Computed values

Crystal & Space group & Method & Remark & Result \\
\hline
Ba2BiNbO6 & C2/m & MACE-MPA-0+D3(BJ) (machine-learned potential) & - & Voigt–Reuss–Hill shear modulus 35.46 GPa; polycrystalline Young's modulus (Hill) 97.53 GPa; ν (Hill average) 0.375; v_L (polycrystal) 5.062 km/s; polycrystalline transverse sound velocity 2.263 km/s; Debye temperature from elastic constants 300.8 K \\
AgZnGaS3 & Cm & GGA-PBEsol & - & Voigt–Reuss–Hill shear modulus 26.27 GPa; polycrystalline Young's modulus (Hill) 70.45 GPa; ν (Hill average) 0.341; v_L (polycrystal) 4.861 km/s; polycrystalline transverse sound velocity 2.388 km/s \\
MgV2O2F8 & C2/m & SevenNet-l3i5+D3(BJ) (machine-learned potential) & - & Voigt–Reuss–Hill shear modulus 10.98 GPa; polycrystalline Young's modulus (Hill) 28.54 GPa; ν (Hill average) 0.300 \\
Na2TeF6 & P-31m & SevenNet-l3i5+D3(BJ) (machine-learned potential) & - & Voigt–Reuss–Hill shear modulus 18.03 GPa; polycrystalline Young's modulus (Hill) 47.40 GPa; elastic stiffness coefficient c11 61.36 GPa; elastic stiffness coefficient c12 30.44 GPa; elastic stiffness coefficient c13 36.04 GPa; elastic stiffness coefficient c33 55.85 GPa \\
In4PAs2Sb & Pmm2 & GGA-PBEsol & - & Voigt–Reuss–Hill shear modulus 25.73 GPa; polycrystalline Young's modulus (Hill) 66.61 GPa; ν (Hill average) 0.294; H_V (empirical estimate) 3.885 GPa; v_L (polycrystal) 4.021 km/s; polycrystalline transverse sound velocity 2.170 km/s \\
BaLuCuSe3 & Cmcm & SG4 & - & Voigt–Reuss–Hill shear modulus 29.77 GPa; polycrystalline Young's modulus (Hill) 75.33 GPa; ν (Hill average) 0.265; v_L (polycrystal) 3.635 km/s; polycrystalline transverse sound velocity 2.055 km/s \\
CaPtH2 & R-3m & PET-MAD-S 1.6 (machine-learned potential) & - & Voigt–Reuss–Hill shear modulus 20.62 GPa; polycrystalline Young's modulus (Hill) 55.10 GPa; elastic stiffness coefficient c11 84.74 GPa; elastic stiffness coefficient c12 33.85 GPa; elastic stiffness coefficient c13 44.50 GPa; elastic stiffness coefficient c33 91.78 GPa \\
MgYPd2 & Fm-3m & PET-OMAD-S (machine-learned potential) & - & Voigt–Reuss–Hill shear modulus 24.52 GPa; polycrystalline Young's modulus (Hill) 67.67 GPa; elastic stiffness coefficient c11 121.2 GPa; elastic stiffness coefficient c12 80.25 GPa; elastic stiffness coefficient c44 27.68 GPa; ν (Hill average) 0.380 \\
Ti2Si2TeSe & P4mm & PET-MAD-S 1.6 (machine-learned potential) & doubtful: it relaxed to a cell whose proportions differ from the given one's by over 8% & Voigt–Reuss–Hill shear modulus 40.76 GPa; polycrystalline Young's modulus (Hill) 95.79 GPa; elastic stiffness coefficient c11 197.6 GPa; elastic stiffness coefficient c12 65.00 GPa; elastic stiffness coefficient c13 21.94 GPa; elastic stiffness coefficient c33 27.36 GPa \\
HgInPSe & R3m & PET-OMAD-S (machine-learned potential) & - & Voigt–Reuss–Hill shear modulus 22.45 GPa; polycrystalline Young's modulus (Hill) 59.47 GPa; elastic stiffness coefficient c11 89.50 GPa; elastic stiffness coefficient c12 37.16 GPa; elastic stiffness coefficient c13 37.44 GPa; elastic stiffness coefficient c33 106.2 GPa \\
CaMg2H6 & P4/mmm & PET-OMAD-S (machine-learned potential) & - & Voigt–Reuss–Hill shear modulus 23.57 GPa; polycrystalline Young's modulus (Hill) 60.00 GPa; elastic stiffness coefficient c11 86.31 GPa; elastic stiffness coefficient c12 4.99 GPa; elastic stiffness coefficient c13 31.01 GPa; elastic stiffness coefficient c33 98.28 GPa \\
InSb2Te & P-1 & GGA-PBEsol & - & Voigt–Reuss–Hill shear modulus 15.70 GPa; polycrystalline Young's modulus (Hill) 42.15 GPa; ν (Hill average) 0.342; v_L (polycrystal) 3.082 km/s; polycrystalline transverse sound velocity 1.509 km/s; Debye temperature from elastic constants 163.8 K \\
Nb2V2CN3 & Pm & PET-MAD-S 1.6 (machine-learned potential) & - & Voigt–Reuss–Hill shear modulus 114.4 GPa; polycrystalline Young's modulus (Hill) 299.7 GPa; ν (Hill average) 0.310; v_L (polycrystal) 7.622 km/s; polycrystalline transverse sound velocity 3.996 km/s; Debye temperature from elastic constants 619.6 K \\
ZnHg3Se4 & Cm & GGA-PBEsol & - & Voigt–Reuss–Hill shear modulus 16.07 GPa; polycrystalline Young's modulus (Hill) 43.71 GPa; max. Γ phonon freq. (computed cell) 193.4 cm⁻¹; mixing energy relative to ZnSe and HgSe in the P63mc structure 17.18 meV/atom; ν (Hill average) 0.360; v_L (polycrystal) 3.123 km/s \\
Y2Sc2AlN5 & Immm & PET-OMat-S (machine-learned potential) & - & Voigt–Reuss–Hill shear modulus 117.6 GPa; polycrystalline Young's modulus (Hill) 286.9 GPa; ν (Hill average) 0.220; v_L (polycrystal) 8.188 km/s; polycrystalline transverse sound velocity 4.907 km/s; Debye temperature from elastic constants 698.3 K \\
Cd3ZnSe3Te & P3m1 & Stillinger-Weber (force field) & - & Voigt–Reuss–Hill shear modulus 28.82 GPa; polycrystalline Young's modulus (Hill) 73.40 GPa; elastic stiffness coefficient c11 92.00 GPa; elastic stiffness coefficient c12 34.97 GPa; elastic stiffness coefficient c13 32.61 GPa; elastic stiffness coefficient c33 101.6 GPa \\
AgSnGaF6 & P3 & rVV10 & - & Voigt–Reuss–Hill shear modulus 13.24 GPa; polycrystalline Young's modulus (Hill) 34.44 GPa; elastic stiffness coefficient c11 68.22 GPa; elastic stiffness coefficient c12 36.40 GPa; elastic stiffness coefficient c13 12.28 GPa \\
Cs3Na3P2 & R-3m & PET-OMat-S (machine-learned potential) & - & Voigt–Reuss–Hill shear modulus 2.96 GPa; polycrystalline Young's modulus (Hill) 8.16 GPa; elastic stiffness coefficient c11 15.94 GPa; elastic stiffness coefficient c12 7.36 GPa; elastic stiffness coefficient c13 8.35 GPa; elastic stiffness coefficient c33 23.32 GPa \\
Cd2HgMnS4 & R3m & PET-OMat-S (machine-learned potential) & not the ground state & Voigt–Reuss–Hill shear modulus 17.20 GPa; polycrystalline Young's modulus (Hill) 46.61 GPa; elastic stiffness coefficient c11 81.41 GPa; elastic stiffness coefficient c12 41.74 GPa; elastic stiffness coefficient c13 36.55 GPa; elastic stiffness coefficient c33 89.31 GPa \\
InGaS2 & Pmn21 & PET-OMAD-S (machine-learned potential) & - & Voigt–Reuss–Hill shear modulus 21.44 GPa; polycrystalline Young's modulus (Hill) 52.15 GPa; ν (Hill average) 0.216; v_L (polycrystal) 3.499 km/s; polycrystalline transverse sound velocity 2.106 km/s; Debye temperature from elastic constants 250.0 K \\
Ag2InO4 & I41/a & SevenNet-0 (machine-learned potential) & - & Voigt–Reuss–Hill shear modulus 39.81 GPa; polycrystalline Young's modulus (Hill) 107.4 GPa; elastic stiffness coefficient c11 184.9 GPa; elastic stiffness coefficient c12 87.34 GPa; elastic stiffness coefficient c13 82.37 GPa; elastic stiffness coefficient c33 195.7 GPa \\
Sr3Ga2SnSi & Imm2 & PET-OMAD-S (machine-learned potential) & - & Voigt–Reuss–Hill shear modulus 27.74 GPa; polycrystalline Young's modulus (Hill) 67.34 GPa; ν (Hill average) 0.214; v_L (polycrystal) 4.051 km/s; polycrystalline transverse sound velocity 2.444 km/s; Debye temperature from elastic constants 264.8 K \\
Ba2Mg2O2SeTe & P3m1 & SevenNet-0 (machine-learned potential) & - & Voigt–Reuss–Hill shear modulus 19.33 GPa; polycrystalline Young's modulus (Hill) 51.22 GPa; elastic stiffness coefficient c11 76.53 GPa; elastic stiffness coefficient c12 39.84 GPa; elastic stiffness coefficient c13 35.99 GPa; elastic stiffness coefficient c33 64.24 GPa \\
CaScGa & P63/mmc & PET-OMat-S (machine-learned potential) & - & Voigt–Reuss–Hill shear modulus 32.94 GPa; polycrystalline Young's modulus (Hill) 79.52 GPa; elastic stiffness coefficient c11 99.68 GPa; elastic stiffness coefficient c12 37.68 GPa; elastic stiffness coefficient c13 24.81 GPa; elastic stiffness coefficient c33 55.32 GPa \\